DFT results

Task: estimate the DFT (r2SCAN) result for ZrCuSiAs-type LaMnAsO [P4/nmm].
Answer: electron density-of-states effective mass 8.4 m₀, effective density of states in the conduction band at 300 K 6.1e+20 per cm³, energy offset of the next same-spin conduction band 0.00 eV, hole eff. mass 0.72 m₀, density-of-states mass md* for holes 2.4 m₀ and Nv at 300 K 9.2e+19 per cm³

Q: What does r2SCAN+rVV10 give for SOCl2 [P21/c]?
A: The electron density-of-states effective mass is 9.7 m₀, the effective density of states in the conduction band at 300 K is 7.6e+20 per cm³, the energy separation to the next conduction band is 0.00 eV, the hole eff. mass is 11 m₀, the density-of-states mass md* for holes is 21 m₀ and the Nv at 300 K is 2.4e+21 per cm³.

Task: estimate the DFT (r2SCAN) result for Rb2PrPuO6 [Fm-3m].
Answer: electron density-of-states effective mass 18 m₀, effective density of states in the conduction band at 300 K 1.9e+21 per cm³, energy offset of the next same-spin conduction band 0.00 eV, hole eff. mass 4.1 m₀, density-of-states mass md* for holes 25 m₀ and Nv at 300 K 3.2e+21 per cm³

Q: What does DFT (r2SCAN) give for SrCaMgSi2O7 [P21]?
A: The electron density-of-states effective mass is 0.48 m₀, the effective density of states in the conduction band at 300 K is 8.2e+18 per cm³, the energy separation to the next conduction band is 1.54 eV, the hole eff. mass is 4.7 m₀, the density-of-states mass md* for holes is 8.4 m₀ and the Nv at 300 K is 6.1e+20 per cm³.

Task: estimate the DFT (r2SCAN) result for Tl2ScInF6 [R-3].
Answer: electron density-of-states effective mass 2.3 m₀, effective density of states in the conduction band at 300 K 8.5e+19 per cm³, energy separation to the next conduction band 0.73 eV, hole eff. mass 2.4 m₀, density-of-states mass md* for holes 2.4 m₀ and Nv at 300 K 9.6e+19 per cm³

Task: estimate the DFT (r2SCAN) result for Cs3Nd2DyO6 [C2/m].
Answer: electron density-of-states effective mass 1.1 m₀, effective density of states in the conduction band at 300 K 3.1e+19 per cm³, energy separation to the next conduction band 0.98 eV, hole eff. mass 2.9 m₀, density-of-states mass md* for holes 7.8 m₀ and Nv at 300 K 5.4e+20 per cm³

Task: estimate the DFT (r2SCAN) result for CaCuCmO3Cl [P4/nmm].
Answer: electron density-of-states effective mass 2.7 m₀, effective density of states in the conduction band at 300 K 1.1e+20 per cm³, energy offset of the next same-spin conduction band 0.00 eV, hole eff. mass 8.3 m₀, density-of-states mass md* for holes 7.4 m₀ and Nv at 300 K 5e+20 per cm³

Q: What does DFT (r2SCAN) give for Rb2AlPu3O12 [R-3m]?
A: The electron density-of-states effective mass is 4.1 m₀, the effective density of states in the conduction band at 300 K is 2.1e+20 per cm³, the energy offset of the next same-spin conduction band is 0.00 eV, the energy of the opposite-spin conduction band minimum above the CBM is 0.46 eV, the hole eff. mass is 38 m₀ and the density-of-states mass md* for holes is 14 m₀.

Task: estimate the r2SCAN+rVV10 result for K2HfBr6 [P21/c].
Answer: electron density-of-states effective mass 3.5 m₀, effective density of states in the conduction band at 300 K 1.6e+20 per cm³, energy separation to the next conduction band 0.00 eV, hole eff. mass 5.1 m₀, density-of-states mass md* for holes 11 m₀ and Nv at 300 K 9.5e+20 per cm³

Task: estimate the DFT (r2SCAN) result for Li8NpS6 [R-3].
Answer: electron density-of-states effective mass 3.5 m₀, effective density of states in the conduction band at 300 K 1.6e+20 per cm³, energy offset of the next same-spin conduction band 0.05 eV, energy of the opposite-spin conduction band minimum above the CBM 0.66 eV, hole eff. mass 8.0 m₀ and density-of-states mass md* for holes 9.1 m₀

Q: What does DFT (r2SCAN) give for triclinic Cu4O(AsO4)2?
A: The electron density-of-states effective mass is 4.9 m₀, the effective density of states in the conduction band at 300 K is 2.8e+20 per cm³, the energy offset of the next same-spin conduction band is 0.04 eV, the hole eff. mass is 15 m₀, the density-of-states mass md* for holes is 13 m₀ and the Nv at 300 K is 1.2e+21 per cm³.

Q: What does r2SCAN+rVV10 give for Cs2HI [R-3m]?
A: The electron density-of-states effective mass is 0.54 m₀, the effective density of states in the conduction band at 300 K is 1e+19 per cm³, the energy separation to the next conduction band is 1.35 eV, the hole eff. mass is 6.8 m₀, the density-of-states mass md* for holes is 11 m₀ and the Nv at 300 K is 8.8e+20 per cm³.

Task: estimate the r2SCAN+rVV10 result for MgIn4S7 [P-3m1].
Answer: electron density-of-states effective mass 1.2 m₀, effective density of states in the conduction band at 300 K 3.4e+19 per cm³, energy separation to the next conduction band 0.44 eV, hole eff. mass 0.91 m₀, density-of-states mass md* for holes 4.5 m₀ and Nv at 300 K 2.4e+20 per cm³

Q: What does DFT (r2SCAN) give for La3FeWO6S3 [P63/m]?
A: The electron density-of-states effective mass is 12 m₀, the effective density of states in the conduction band at 300 K is 1e+21 per cm³, the energy offset of the next same-spin conduction band is 0.00 eV, the hole eff. mass is 3.3 m₀, the density-of-states mass md* for holes is 8.5 m₀ and the Nv at 300 K is 6.2e+20 per cm³.

Task: estimate the r2SCAN+U+rVV10 result for Tl2MoCl6 [I4/mmm].
Answer: electron density-of-states effective mass 1.9 m₀, effective density of states in the conduction band at 300 K 6.8e+19 per cm³, energy offset of the next same-spin conduction band 1.16 eV, hole eff. mass 2.1 m₀, density-of-states mass md* for holes 3.4 m₀ and Nv at 300 K 1.6e+20 per cm³

Task: estimate the r2SCAN+rVV10 result for C12H16F6O6 [P21212].
Answer: electron density-of-states effective mass 14 m₀, effective density of states in the conduction band at 300 K 1.3e+21 per cm³, energy separation to the next conduction band 0.00 eV, hole eff. mass 27 m₀, density-of-states mass md* for holes 16 m₀ and Nv at 300 K 1.6e+21 per cm³

Q: What does DFT (r2SCAN) give for MnAsO2At [P21/m]?
A: The electron density-of-states effective mass is 6.0 m₀, the effective density of states in the conduction band at 300 K is 3.7e+20 per cm³, the energy offset of the next same-spin conduction band is 0.03 eV, the hole eff. mass is 0.73 m₀, the density-of-states mass md* for holes is 1.4 m₀ and the Nv at 300 K is 4.1e+19 per cm³.

Task: estimate the r2SCAN+rVV10 result for K5Te3 [I4/m].
Answer: electron density-of-states effective mass 3.0 m₀, effective density of states in the conduction band at 300 K 1.3e+20 per cm³, energy separation to the next conduction band 3.37 eV, hole eff. mass 4.3 m₀, density-of-states mass md* for holes 3.9 m₀ and Nv at 300 K 1.9e+20 per cm³

Q: What does DFT (r2SCAN) give for Pd2As2O7 [C2/m]?
A: The electron density-of-states effective mass is 4.4 m₀, the effective density of states in the conduction band at 300 K is 2.3e+20 per cm³, the energy separation to the next conduction band is 0.95 eV, the hole eff. mass is 4.9 m₀, the density-of-states mass md* for holes is 4.6 m₀ and the Nv at 300 K is 2.5e+20 per cm³.

Q: What does DFT (r2SCAN) give for Ba3Tb2IrO9 [P-3m1]?
A: The electron density-of-states effective mass is 5.7 m₀, the effective density of states in the conduction band at 300 K is 3.5e+20 per cm³, the energy offset of the next same-spin conduction band is 0.09 eV, the hole eff. mass is 3.0 m₀, the density-of-states mass md* for holes is 4.2 m₀ and the Nv at 300 K is 2.1e+20 per cm³.

Q: What does DFT (r2SCAN) give for marcasite-type OsSb2?
A: The electron density-of-states effective mass is 1.2 m₀, the effective density of states in the conduction band at 300 K is 3.4e+19 per cm³, the energy separation to the next conduction band is 0.56 eV, the hole eff. mass is 0.52 m₀, the density-of-states mass md* for holes is 0.85 m₀ and the Nv at 300 K is 2e+19 per cm³.

Task: estimate the DFT (r2SCAN) result for Na4LiIO6 [C2/m].
Answer: electron density-of-states effective mass 0.56 m₀, effective density of states in the conduction band at 300 K 1.1e+19 per cm³, energy separation to the next conduction band 3.88 eV, hole eff. mass 4.4 m₀, density-of-states mass md* for holes 8.5 m₀ and Nv at 300 K 6.2e+20 per cm³

Q: What does DFT (r2SCAN) give for Ag3(NO3)2(N3) [Cmc21]?
A: The electron density-of-states effective mass is 3.9 m₀, the effective density of states in the conduction band at 300 K is 1.9e+20 per cm³, the energy separation to the next conduction band is 0.04 eV, the hole eff. mass is 2.7 m₀, the density-of-states mass md* for holes is 5.1 m₀ and the Nv at 300 K is 2.9e+20 per cm³.

Q: What does DFT (r2SCAN) give for K2Zn2Be3F12 [P213]?
A: The electron density-of-states effective mass is 0.60 m₀, the effective density of states in the conduction band at 300 K is 1.2e+19 per cm³, the energy separation to the next conduction band is 1.24 eV, the hole eff. mass is 6.7 m₀, the density-of-states mass md* for holes is 14 m₀ and the Nv at 300 K is 1.3e+21 per cm³.